r2SCAN+rVV10 gives the reaction Zr(NMe2)* + F* + Ga(NMe2)3(g) → Zr(NMe2)2* + GaF(NMe2)2(g) at the added Zr atom (originally bonded to 6 F) on β-ZrF4(100) with one added ZrF4 unit (1.54 nm² cell) (remark: not checked against measurements; a state may be metastable) a reaction energy of ligand uptake of 0.28 eV. transition-state theory on rev-vdW-DF2//r2SCAN+rVV10 predicts that the reaction O-H* + RuO4 → O-RuO3(OH)* at a full inhibitor layer of butanoic acid (bound by nPrCOOH + OH* → C4H7O2* + H2O; 3.4 per nm²) on amorphous SiO$_{2}$ with 4.1×10¹⁴ OH/cm² (1.45 nm² surface unit cell, gas-phase pressure of 10 Pa) (remark: not checked against measurements; an unconfirmed saddle; one patch of a glass that a learned potential made; the product can fall back, so it assumes a further step that takes 1 s; the slab has a lower form; with estimated vibrations) has a log₁₀ of the net reaction rate per surface site (s⁻¹) at 150 °C, side reactions ignored of -31.2, a log₁₀ of the net reaction rate per surface site (s⁻¹) at 250 °C, side reactions ignored of -27.6 and a log₁₀ of the net reaction rate per surface site (s⁻¹) at 350 °C, side reactions ignored of -25.1. HSE06 ΔSCF predicts that the mean line of the regular Si atoms inside the amorphous SiO2 in a stack of SiO$_{2}$-on-Si$_{3}$N$_{4}$ structure (remark: one small model of the interface; the frozen core made Si's shifts 12% too large in test molecules; includes this model's interface dipole) has a Si 2p BE shift (reference: mean peak position inside the amorphous Si$_{3}$N$_{4}$ film) of 1.57 eV. transition-state theory on PBEsol with r2SCAN+rVV10's prefactor gives an Mo adatom at a close-packed step on Mo(110) with Al at alternate step-edge sites (remark: the same calculation in r2SCAN+rVV10 missed its lab check on barriers; the adatom is metastable, as it's lower once it enters or rearranges the surface; the added element's arrangement is assumed) a rate constant k(25 °C) per path for terrace hops of 89 s⁻¹, a rate constant k(100 °C) per path for terrace hops of 11000 s⁻¹, a rate constant k(250 °C) per path for terrace hops of 2.5e+06 s⁻¹ and a rate constant k(400 °C) per path for terrace hops of 5.1e+07 s⁻¹. r2SCAN-D4/SMD//B3LYP-D4 gives the oxidation of the Si-H bond in the SiGe cluster model Si(GeH$_{3}$)F$_{2}$-H by aqueous peracetic acid (extra explicit H2O: 3, etchant: 1 mol/L, reaction type: multistep oxidation) (remark: this method missed its lab check; the change with temperature is unreliable) a log10(k$_{Eyring}$/s⁻¹) per bond at 80 °C with 1 mol/L etchant of 7.8. B2GP-PLYP-D3(BJ)//ωB97X-D3(BJ) gives the vapor-phase elimination of atomic Cl from TaCl$_{5}$(NH$_{3}$) to give TaCl$_{4}$(NH$_{3}$) (remark: not checked against measurements) a dissociation energy at 0 K of 3.86 eV. r2SCAN+rVV10 predicts that the reaction TiBr4 → TiBr3* + Br* (opening one of the surface's Si-Si bonds) on H-passivated Si(100)-2×1 with each dimer atom bonded to one H (supercell area of 1.18 nm²) (remark: not checked against measurements) has a reaction energy before product desorption, relative to the separated reactants of 0.47 eV. r2SCAN+rVV10 gives one He atom in amorphous InGaZnO4 (at one cell's lowest site, centred 1.35 Å from the nearest atom of the undisturbed glass, closest contact He to O 2.55 Å, at rest) (remark: a learned potential made the glass; bonds of the glass change) a q$_{Bader}$(He) of -0.03 e, a maximum displacement magnitude among the glass matrix atoms of 1.25 Å, a distortion energy of the glass matrix of 0.09 eV and a host distortion energy retained after the gas is removed of 0.06 eV. r2SCAN+rVV10 predicts that monoclinic (P21/c) Hf0.5Zr0.5O2 with Ce on 3.12% of the cation sites (stress-free, one quasi-random Zr16Hf15CeO64 cell) has a mean strain-clamped static permittivity, electronic plus ionic of 19.0, a lowest principal static dielectric constant at constant strain of 15.7, an intermediate principal low-frequency dielectric constant at constant strain, ionic plus electronic of 19.8 and a largest principal low-frequency dielectric constant, clamped (fixed strain) of 21.6. ωB97M-V//ωB97X-D3(BJ) gives the gas-phase dissociative electron attachment e⁻ + SiF2(NHtBu) → SiF2 + NHtBu⁻ (remark: not checked against measurements) a thermochemical onset at 0 K of 1.42 eV. a collision-limit estimate on ωB97M(2)//PBE0-D3(BJ) with Lindemann falloff predicts that the gas-phase reaction Ru(hfac)2(CO)2 → Ru(hfac)2(CO) + CO (hfac: hexafluoroacetylacetonate) (remark: not checked against measurements) has an upper bound on the rate constant as log10(k/s⁻¹), 300 °C, 100 Pa N$_{2}$ of 1.6. harmonic transition-state theory on r2SCAN+rVV10//rev-vdW-DF2 predicts that the elementary step SiN(C(CH$_{3}$)(NCH$_{3}$))(CH$_{3}$)* → Si* + Me-amd* over Ru(10$\bar{1}$1) (Me-amd: N,N'-dimethylacetamidinate) (remark: the same calculation in rev-vdW-DF2 missed its lab check on barriers) has a log10(k$_{f}$/s⁻¹) at 200 °C of 5.4, a log10(k$_{f}$/s⁻¹) at 300 °C of 6.9, a log10(k$_{f}$/s⁻¹) at 400 °C of 8.0 and a log10 of the site-normalized backward rate constant in s⁻¹ at unit coverages, 300 °C of 2.8. r2SCAN+rVV10 gives NF$_{3}$ adsorbate on a clean TiO$_{2}$(101) substrate (anatase phase) (molecular adsorbate, areal density 0.86 nm⁻²) (remark: at best metastable, as a reacted form is lower in r2SCAN+rVV10) a deformation energy of the substrate of 0.02 eV, an adsorbate distortion energy of 0.02 eV, an interaction energy of adsorbate and substrate frozen in their adsorbed geometries of -0.48 eV, a nonlocal dispersion component of E$_{ads}$ of -0.19 eV, a ZPE change on adsorption of 0.04 eV and a maximum harmonic frequency of the adsorbate of 1079 cm-1. harmonic transition-state theory on rev-vdW-DF2 predicts that the reaction C2H5* → C2H4* + H* on Al-terminated Al3Ti(110) (remark: this method missed its lab check on barriers) has a log10(k$_{f}$/s⁻¹) at 200 °C of 0.5, a log10(k$_{f}$/s⁻¹) at 300 °C of 2.6, a log10(k$_{f}$/s⁻¹) at 400 °C of 4.1 and a log10 of the site-normalized backward rate constant in s⁻¹ at unit coverages, 300 °C of 7.5. rev-vdW-DF2 predicts that the elementary step CH$_{3}$CH$_{2}$CH$_{2}$* → CH$_{3}$CHCH$_{2}$* + H* at the Ni/Si-terminated (111) surface of NiSi (remark: this method missed its lab check; the barrier may be too low, as DFT didn't follow the whole path) has a forward barrier E$_{a}$,fwd, referenced to the adsorbed reactant of 1.42 eV. PBEsol on HSE06 geometries predicts that Cl on O's site next to a vacancy of Al in α-Al2O3 (R-3c) (charge +1, spin 1/2, about C1 symmetry, nucleus: Al with 6 O at 1.82 to 2.01 Å, 1.88 Å from the atom with the most spin) (remark: the ground state is unsure) has a ²⁷Al C$_{Q}$ of -2.33 MHz and a spin density integrated over the atom's Voronoi cell of 0.000 electrons. transition-state theory on r2SCAN+rVV10 predicts that the reaction [C4H7O]* + MoCl5 → Cl* + [C4H7O]MoCl4* at a full inhibitor layer of butanal (bound by butanal → C4H7O* + ½ H2; 5.6 per nm²) on clean (100) surface of TiN (1.78 nm² surface unit cell, gas-phase pressure of 10 Pa) (remark: not checked against measurements; each molecule is taken to wait as the bound ion; from a constrained structure, not a true saddle; other bonds change too; the adsorbed precursor is ionized, so this holds only at about one per cell; the top may be a constrained point on the way into the layer; with estimated vibrations) has a log₁₀ of the net reaction rate per surface site (s⁻¹) at 250 °C, side reactions ignored of -3.5, a log₁₀ of the net reaction rate per surface site (s⁻¹) at 400 °C, side reactions ignored of -2.5 and a log₁₀ of the net reaction rate per surface site (s⁻¹) at 550 °C, side reactions ignored of -2.2. r2SCAN+rVV10 predicts that polar orthorhombic (Pca21) HfO$_{2}$ with V on 6.25% of the cation sites and N on 3.12% of the anion sites (zero external stress, single Hf$_{30}$V$_{2}$O$_{62}$N$_{2}$ SQS cell, concerted ferroelectric switching via tetragonal geometry) (remark: this method missed its lab check; real films switch at far lower fields) has a homogeneous-switching coercive field from the path's steepest slope, forward of 13.0 MV/cm and an E$_{c}$,int from the path's maximum slope, backward direction of 20.9 MV/cm. PBE0-D3(BJ)//ωB97X-D3(BJ) gives the gas-phase ion-pair formation e⁻ + Ge(OH)(Me-amd) → Ge(Me-amd)⁺ + OH⁻ + e⁻ (Me-amd: N,N'-dimethylacetamidinato) (remark: not checked against measurements) a thermochemical onset at 0 K of 8.15 eV. r2SCAN predicts that a V$_{O}$-Si$_{Hf}$ pair in ordered Hf$_{0.5}$Zr$_{0.5}$O$_{2}$ (Pc) (0 charge state, polar o-phase, Hf and Zr ordered on alternate (001) planes, O site with O–Hf = 2.04–2.13 Å (×2) and O–Zr = 2.17 Å (×1)) has an atoms-in-molecules (AIM) charge of one oxygen atom 2.1 Å from the defect's center of -1.49 e, an atoms-in-molecules (AIM) charge of one oxygen atom 2.2 Å from the defect's center of -1.49 e, an atoms-in-molecules (AIM) charge of one oxygen atom 2.4 Å from the defect's center of -1.49 e, an atoms-in-molecules (AIM) charge of one oxygen atom 2.5 Å from the defect's center of -1.27 e, an atoms-in-molecules (AIM) charge of one oxygen atom 2.6 Å from the defect's center of -1.28 e and an atoms-in-molecules (AIM) charge of one hafnium atom 2.9 Å from the defect's center of 2.56 e. ωB97M-V//ωB97X-D3(BJ) predicts that the gas-phase EI fragmentation GaF$_{2}$Br + e⁻ → [GaFBr]⁺ + F + 2e⁻ (remark: not checked against measurements) has a thermochemical onset at 0 K of 13.51 eV. r2SCAN+rVV10 gives the reaction Si-CH3 + NH3 → Si-NH2 + CH4 of one molecule with one Si-CH3 bond in Si$_{22}$C$_{22}$O$_{33}$H$_{66}$ supercell representing low-k OSG (SiCOH) with one terminal methyl per Si (one bond chosen for a low TS, 1.84 Å long, coordination 3 O + 1 C at the attacked Si and 3 H + 1 Si at the leaving C, angles to the bond at that C 111°, 111°, 112°) (remark: not checked against measurements; the glass is a bond-switching model) a reactant complex energy with respect to the isolated molecule and the empty glass of -0.32 eV. ωB97X-D3(BJ) gives gaseous GaBr2I⁺ (doublet, cation of: dibromoiodogallium) a Hirshfeld charge of the gallium atom of 0.52 e, a min. signed Hirshfeld charge on one Br atom of 0.04 e, a highest net charge on an individual bromine atom from Hirshfeld population analysis of 0.09 e, a Hirshfeld charge of the iodine atom of 0.36 e, a Ga Hirshfeld spin population of 0.01 and a lowest Hirshfeld spin population on a single Br atom of 0.00. HSE06 gives Li2Pd3B (P4332) (r2SCAN structure) a G/A (ballistic) across (001) of 0.314 ×10¹⁵ S/m², a G/A (ballistic) across (110) of 0.313 ×10¹⁵ S/m² and a G/A (ballistic) across (111) of 0.315 ×10¹⁵ S/m². rev-vdW-DF2 on r2SCAN+rVV10 geometries predicts that Mo single atom + V_Se(top) in free-standing InSe monolayer (remark: not checked against measurements; a trap on the path costs more to leave; from below, a trap on the path costs more to leave; the highest hop lies on one face, not in the crossing; leaving the opening costs more) has an activation energy for passing through the sheet from above, starting from the landing site of 1.08 eV and a crossing barrier from the lower face to the upper face, with the landed adatom as initial state of 0.08 eV. rev-vdW-DF2 on r2SCAN+rVV10 geometries predicts that one N2 molecule in amorphous phase of ZrO$_{2}$ (remark: not checked against measurements; a learned potential made the glass; for the intact gas, which may also react with the glass) has an E$_{sol}$ (most stable site, vs. free gas, < 0 if bound, median of 5 cells) of 1.17 eV. DD-RSH-CAM predicts that the point defect Au$_{Sn}$ in rutile SnO$_{2}$ (P4$_{2}$/mnm) (remark: a lower state may be missing; a further charge may be stable) has a most positive stable charge state of 1 e and a minimum stable charge q$_{min}$ of -1 e. scalar-relativistic CCSD(T) predicts that the isolated neutral K–Mn diatomic system (state: lowest found, energy reference: free atoms) (remark: not checked against measurements; less sure, as one determinant describes the pair poorly) has an interatomic potential at 2 Å of 3.840 eV and an interatomic potential at 2.2 Å of 2.451 eV. r2SCAN-D4//ωB97X-D3(BJ) gives the gas-phase dissociative electron attachment e⁻ + SiPhCl3 → SiPhCl2 + Cl⁻ (remark: not checked against measurements) a thermochemical onset at 0 K of 1.03 eV. PBEsol gives a rutile TiO$_{2}$ supercell (8 formula units) containing 2 interstitial Li plus 2 Sc substituting for Ti (lowest-energy arrangement identified, unstressed, C2, a ≤ b in the ideal rutile setting, single-domain constant-strain response at 0 K) (remark: the same calculation in r2SCAN+rVV10 missed its lab check; the cell is polar, so this may be a frozen ferroelectric's response; undoped rutile TiO2 comes out much too soft) a relative permittivity ε$_{r}$ in the c direction from the D–E chord between ±1 MV/cm of 85.9, an induced dipole moment per unit volume at 1 MV/cm along +c or −c, whichever is dielectrically stiffer of 6.41 μC/cm², a stored energy density U for a 1 MV/cm field in the less polarizable sense of the c axis of 3.10 J/cm³, a P(1 MV/cm) − P(0) along c in the softer sense of 8.64 μC/cm² and a stored energy density at 1 MV/cm along c (softer field polarity) of 4.61 J/cm³. r2SCAN + a Boltzmann size-effect model predicts that Pd$_{3}$In (Pm$\bar{3}$m) (J ∥ [10$\bar{1}$] on (111), single crystal, Fuchs-Sondheimer-type diffuse surfaces with p = 0) (remark: not checked against measurements; its bulk resistivity comes from a calculation that missed its lab check) has a resistivity of a 5 nm wide square wire at 295 K of 32.4 μΩ-cm, a resistivity of a 10 nm wide square wire at 295 K of 21.1 μΩ-cm and a resistivity of a 20 nm wide square wire at 295 K of 15.4 μΩ-cm. PBEsol on rescaled r2SCAN geometries gives an unsupported Ø 1.2 nm nanowire with [100] axial orientation, made of PtAl (P2$_{1}$3) (38 atoms per unit cell, composition Al$_{19}$Pt$_{19}$, T = 300 K, transport along the wire axis) (remark: not checked against measurements) a G$_{ball}$ (ΔE$_{F}$ = -0.2 eV) of 3.24 G₀, a G$_{ball}$ (ΔE$_{F}$ = -0.1 eV) of 2.72 G₀, a G$_{ball}$ (ΔE$_{F}$ = +0.1 eV) of 3.73 G₀ and a G$_{ball}$ (ΔE$_{F}$ = +0.2 eV) of 3.86 G₀.